First-principles data

At the r²SCAN level, a He_i center in Hf2Ru12P7 (space group P-6, hexagonal) (remark: in a cell of 42 atoms) shows a binding energy of a single interstitial He atom of -3.04 eV and a ΔV on adding one He atom of 6.1 Å^3.
According to r²SCAN, a He_i center in Sc3S4 (space group I4/mmm, tetragonal) has a binding energy of a single interstitial He atom of -0.54 eV, a ΔV on adding one He atom of 3.0 Å^3 and a Δμ_tot of the cell upon incorporation of a single He atom of 0.00 μB.
According to r²SCAN, a He_i center in ScMgAl2 (space group P4/mmm, tetragonal) has a binding energy of a single interstitial He atom of -2.61 eV, a ΔV on adding one He atom of 10.2 Å^3 and a Δμ_tot of the cell upon incorporation of a single He atom of 0.00 μB.
At the r²SCAN level, interstitial He in NiRhAs (space group Pnma) shows a binding energy of a single interstitial He atom of -3.88 eV, a ΔV on adding one He atom of 10.4 Å^3 and a Δμ_tot of the cell upon incorporation of a single He atom of 0.00 μB.
According to r²SCAN, a He_i center in Hf5Si3N (space group P63/mcm, hexagonal) has a binding energy of a single interstitial He atom of -3.58 eV, a ΔV on adding one He atom of 6.5 Å^3 and a Δμ_tot of the cell upon incorporation of a single He atom of 0.00 μB.
At the r²SCAN level, a He_i center in TiNiP (space group Pnma, orthorhombic) (remark: in a cell of 24 atoms) shows a binding energy of a single interstitial He atom of -3.99 eV and a ΔV on adding one He atom of 6.8 Å^3.
According to r²SCAN, a He_i center in CaAl2O4-II has a binding energy of a single interstitial He atom of -0.52 eV, a ΔV on adding one He atom of 6.0 Å^3 and a Δμ_tot of the cell upon incorporation of a single He atom of 0.00 μB.
According to r²SCAN, a He_i center in Cu3Ag (space group P4/nmm, tetragonal) (remark: for that concentration alone) has a binding energy of a single interstitial He atom of -2.66 eV.
At the r²SCAN level, a He_i center in ScZr3N4 (space group Pm-3m, cubic) shows a binding energy of a single interstitial He atom of -3.96 eV, a ΔV on adding one He atom of 5.3 Å^3 and a Δμ_tot of the cell upon incorporation of a single He atom of 0.00 μB.
At the r²SCAN level, interstitial He in beta-Nb2C (space group P-31m) shows a binding energy of a single interstitial He atom of -3.07 eV, a ΔV on adding one He atom of 2.3 Å^3 and a Δμ_tot of the cell upon incorporation of a single He atom of 0.00 μB.
According to r²SCAN, a He_i center in NbCoSi (space group Pnma, orthorhombic) has a binding energy of a single interstitial He atom of -4.44 eV, a ΔV on adding one He atom of 5.5 Å^3 and a Δμ_tot of the cell upon incorporation of a single He atom of 0.00 μB.